Simulation summary

formula & space group & method & result \\
\hline
KSrLaBr$_{6}$ & P$\bar{3}$1c, No. 163 & r²SCAN+rVV10 & electric field gradient V$_{zz}$ at Br -6.32 ×10²¹ V/m²; Br-site field-gradient asymmetry parameter 0.42; size of the Br NMR quadrupolar coupling C$_{Q}$ 47.2 MHz; max. NQR freq. (Br) 24.3 MHz \\
Zr4CuSnC2 & P-6m2 & r2SCAN meta-GGA & density of electronic states at ε$_{F}$ 0.77 per eV per atom \\
Ca$_{4}$PbBiF & Cmcm, No. 63 & r²SCAN+rVV10 & ⟨V$_{Bader}$⟩(Ca) 15.6 Å³; ⟨V$_{Bader}$⟩(Pb) 58.3 Å³; ⟨V$_{Bader}$⟩(Bi) 56.5 Å³; ⟨V$_{Bader}$⟩(F) 14.6 Å³ \\
perovskite strontium tantalum oxynitride & I4/mcm, No. 140 & r2SCAN meta-GGA & hole effective mass in the ab plane 2.4 mₑ; effective mass of holes in the c direction 0.15 mₑ \\
Ti2CuBi3 & P-4m2 & r2SCAN meta-GGA & magnetic moment per atom 0.1 μ_B/atom \\
SnGe$_{4}$Te$_{4}$Se & R3m, No. 160 & r²SCAN+rVV10 & electron effective mass m* 0.19 mₑ \\
Sc$_{5}$NiIn$_{2}$ & Pbam, No. 55 & r2SCAN meta-GGA & electric field gradient V$_{zz}$ at Ni 4.87 ×10²¹ V/m²; Ni-site field-gradient asymmetry parameter 0.18; size of the Ni NMR quadrupolar coupling C$_{Q}$ 19.1 MHz; max. NQR freq. (Ni) 9.59 MHz; electric field gradient V$_{zz}$ at In 11.0 ×10²¹ V/m²; In-site field-gradient asymmetry parameter 0.12 \\
NiInSe$_{2}$ & Cc, No. 9 & r2SCAN meta-GGA & free-carrier plasma frequency 0.60 eV; Fermi velocity v$_{F}$ (rms) 1.56 ×10⁵ m/s; ρ$_{0}$ × λ 259 ×10⁻¹⁶ Ω m²; smallest intraband plasma frequency 0.52 eV; maximum plasma frequency 0.68 eV; ρ × λ (best axis) 223 ×10⁻¹⁶ Ω m² \\
Ba$_{4}$YNb$_{3}$O$_{12}$ & Im$\bar{3}$m, No. 229 & r2SCAN meta-GGA & free-carrier plasma frequency 2.23 eV; Fermi velocity v$_{F}$ (rms) 2.99 ×10⁵ m/s; ρ$_{0}$ × λ 31.3 ×10⁻¹⁶ Ω m²; transport spin polarization P$_{t}$ 63 % \\
SrCu$_{2}$GaAl & Imm2, No. 44 & r2SCAN meta-GGA & free-carrier plasma frequency 5.13 eV; Fermi velocity v$_{F}$ (rms) 6.89 ×10⁵ m/s; ρ$_{0}$ × λ 14.6 ×10⁻¹⁶ Ω m²; smallest intraband plasma frequency 4.77 eV; maximum plasma frequency 5.52 eV; ρ × λ (best axis) 12.3 ×10⁻¹⁶ Ω m² \\
K$_{2}$TlI$_{3}$ & Immm, No. 71 & r²SCAN+rVV10 shifted to the HSE06 gap & energy at which direct absorption first reaches 1 per micrometre 4.04 eV; calculated optical absorption onset relative to E$_{g}$ 0.03 eV; energy at which direct absorption first reaches 10 per micrometre 4.10 eV; direct optical absorption coefficient α at λ = 589 nm 0.00 per μm; ideal solar cell efficiency for a 0.5 μm thick absorber with direct absorption only 0.0 % \\
Y$_{3}$FeGa$_{3}$Ge$_{2}$ & P$\bar{6}$2m, No. 189 & r2SCAN meta-GGA & bulk modulus 86 GPa \\
Ba$_{2}$RuOF$_{6}$ & Cc, No. 9 & r2SCAN meta-GGA & average net Bader charge per Ba atom 1.74 e; average net Bader charge per Ru atom 2.00 e; average net Bader charge per O atom -0.89 e; average net Bader charge per F atom -0.77 e \\
TlPr(SO$_{4}$)$_{2}$ & R$\bar{3}$, No. 148 & r2SCAN meta-GGA & m$_{e}$* (DOS) 2.5 mₑ; effective density of states at the conduction band edge at room temperature 1e+20 cm^-3; energy distance from the lowest conduction band to the next 0.17 eV; hole effective mass m$_{p}$* 7.3 mₑ; hole DOS effective mass 19 mₑ; effective valence band density of states (300 K) 2e+21 cm^-3 \\
Mn(OH)Br & P6$_{3}$mc, No. 186 & r²SCAN+U+rVV10 & electric field gradient V$_{zz}$ at Br 10.3 ×10²¹ V/m²; Br-site field-gradient asymmetry parameter 0.00; size of the Br NMR quadrupolar coupling C$_{Q}$ 77.0 MHz; max. NQR freq. (Br) 38.5 MHz \\
K$_{2}$UZrO$_{6}$ & Fm$\bar{3}$m, No. 225 & r²SCAN shifted to the HSE06 gap & energy at which direct absorption first reaches 10 per micrometre 4.52 eV; direct optical absorption coefficient α at λ = 589 nm 0.00 per μm; ideal solar cell efficiency for a 0.5 μm thick absorber with direct absorption only 0.0 % \\